O-precovered Ru(0001) (θ = 0.25 ML, hcp hollows, 2×2 structure), reaction [C2H6N]* + Ru(EtCp)2 → EtCp* + [C2H6N]Ru(EtCp) (Ru(EtCp)2 = bis(ethylcyclopentadienyl)ruthenium) at a full inhibitor layer of (dimethylamino)trimethylsilane (bound by SiMe3(NMe2) → SiC3H9* + C2H6N*; 1.1 per nm²), supercell area of 1.76 nm² by rev-vdW-DF2//r2SCAN+rVV10 (remark: not checked against measurements; a structure isn't fully relaxed) → energy of the separated products relative to the separated reactants 2.91 eV
clean (111) surface of copper, reaction [C4H9S]* + TiI4 → I* + [C4H9S]TiI3 at a full inhibitor layer of butanethiol (bound by BuSH → C4H9S* + ½ H2; 6.1 per nm²), less one molecule per cell,, supercell area of 1.48 nm² by rev-vdW-DF2//r2SCAN+rVV10 (remark: not checked against measurements) → energy of the adsorbed products relative to the separated reactants -0.74 eV
bare W(110), reaction Hf(NMe2)4 → C8H23HfN4* + H* (by C-H scission; Hf(NMe2)4 = tetrakis(dimethylamido)hafnium) at a full inhibitor layer of phenol (bound by phenol → C6H5O* + ½ H2; 2.7 per nm²), 1.48 nm² cell by rev-vdW-DF2//r2SCAN+rVV10 (remark: not checked against measurements; a product has no bond to the surface, and might desorb) → energy of the adsorbed products relative to the separated reactants -0.14 eV
Mo(110) surface covered by half a monolayer of oxygen on triply coordinated sites in a (2×1) pattern, reaction [C2H6N]* + Ru(EtCp)2 → EtCp* + [C2H6N]Ru(EtCp) (Ru(EtCp)2 = bis(ethylcyclopentadienyl)ruthenium) at a full inhibitor layer of (dimethylamino)trimethylsilane (bound by SiMe3(NMe2) → SiC3H9* + C2H6N*; 1.1 per nm²), supercell area of 1.82 nm² by rev-vdW-DF2//r2SCAN+rVV10 (remark: not checked against measurements; a structure isn't fully relaxed) → energy of the separated products relative to the separated reactants 3.05 eV
clean (100) surface of TiN, reaction RuCpEt(CO)2 → Ru(C5H5)Et(CO)* + CO* (RuCpEt(CO)2 = dicarbonyl(cyclopentadienyl)(ethyl)ruthenium) at a full inhibitor layer of bis(dimethylamino)dimethylsilane (bound by SiMe2(NMe2)2 → SiC4H12N* + C2H6N*; 1.1 per nm²), supercell area of 1.78 nm² by r2SCAN+rVV10 (remark: not checked against measurements; its electronic state is in doubt) → energy of the adsorbed products relative to the separated reactants 0.21 eV
amorphous HfO2 surface bearing 6.7 OH groups per nm², reaction Hf(NEtMe)4 → Hf(NEtMe)3* + NEtMe* (Hf(NEtMe)4 = tetrakis(ethylmethylamido)hafnium), supercell area of 1.19 nm² by r2SCAN+rVV10 (remark: not checked against measurements; one patch of a glass that a learned potential made) → energy of the adsorbed products relative to the separated reactants -1.00 eV
dimerized Si(100)-(2×1) surface saturated with one Cl atom per dimer atom, reaction MoCl5 → MoCl4(Cl)* + Cl* (in which the surface's Si-Cl bond parts, with what it took from the surface in brackets), supercell area of 1.18 nm² by rev-vdW-DF2//r2SCAN+rVV10 (remark: not checked against measurements) → energy of the adsorbed products relative to the separated reactants -0.32 eV
amorphous MoO3 with 4.1 OH per nm² (a model of molybdenum's native oxide), reaction O-H* + Ru(cymene)(chd) → O-Ru(cymene)(chd·H)* (Ru(cymene)(chd) = (1,3-cyclohexadiene)(p-cymene)ruthenium), 1.46 nm² cell by HSE06-D3(BJ)//r2SCAN+rVV10 (remark: not checked against measurements; one patch of a glass that a learned potential made) → reaction energy from the separated reactants to the adsorbed products, with the surface annealed -1.25 eV